Computed values

## LaZrNbO6 (P312)
PBEsol results
ΔEf: -3.24 eV per atom